Calculated properties

BiCaHfO6Sr (space group Cm); SevenNet-0 (machine-learned potential) (remark: doubtful: the cell and its end members may not have kept one structure); ΔE_mix vs. C2/m Ca2HfBiO6 and C2/m Sr2HfBiO6 3.822 meV atom⁻¹